amorphous InGaZnO₄ cooled from the melt at 270 K/ps, O atom (bonded to 1 In, 1 Ga and 2 Zn; 3.02 Å from the defect) at interstitial H (charge +1; as a hydroxyl; nearest metals Zn at 2.5 Å, Zn at 2.5 Å, In at 2.7 Å, Ga at 3.0 Å and Ga at 3.0 Å) by DFT (r2SCAN) (remark: not checked against measurements; a learned potential made the glass; without the cell's charged background, about 0.2 eV higher per unit of positive charge; with the core hole its sign may differ) => initial-state O 1s binding-energy shift (relative to its element's mean in the defect-free film) 0.18 eV, initial-state O 1s binding-energy shift (relative to the same atom without the defect) 0.13 eV